First-principles data

When ReNi7 (Fm-3m) is calculated with PBEsol+DMFT, the maximum dynamically screened moment of a d shell in the paramagnetic state is 0.471 μ_B, the largest instantaneous d-shell magnetic moment is 1.046 μ_B and the ratio of the quasiparticle effective mass to the band mass is 1.657.
When Pb₅Si₄C₃ (Pm) is calculated with r²SCAN, the a-axis length is 7.333 Å, the b-axis length is 3.934 Å, the unit-cell edge length c is 9.635 Å, the density is 7.080 g/cm³, the mean nearest-neighbour (NN) spacing is 2.106 Å and the conventional unit-cell parameter β is 91.92 °.
When Ru4IrCoSi2 (P-4m2) is calculated with HSE06, the DOS within ~0.2 eV of EF is 0.279 states/eV per atom, the spin polarization around the Fermi energy is 2.29 % and the maximum atom-resolved spin moment is 2.130 μ_B.
We ran PBEsol on Hf₂CoGe (P2₁/m) and found that its average volume per atom is 16.8 Å³/atom.